Calculated properties

- gas-phase ligand exchange Ir(hfac)(CO)2 + AlH3 → IrH(CO)2 + AlH2(hfac), hfac: hexafluoroacetylacetonate: PBE0-D3(BJ)//ωB97X-D3(BJ) (remark: not checked against measurements) enthalpy change at 298 K from the separated reactants to the singlet activated complex of step 2 of 2 -115.3 kJ mol⁻¹